DFT results

HCl adsorbed on the N-precovered (7.2 nm⁻²), Si-terminated (112) surface of tetragonal WSi2, 1.24 nm² cell; rev-vdW-DF2 (remark: the surface itself rearranges; an adsorbed state may be short-lived); d_Cl–H of the adsorbed species: 1.30 Å